Calculated properties

## Au4Ge (space group I-42m), in the unit cell of Au4Si
hybrid DFT (HSE06) results
calculated energy band gap: 0.00 eV

## Ti3MoAl2 (space group P4/mmm), at 4 GPa
LAK results
calculated energy band gap: 0.00 eV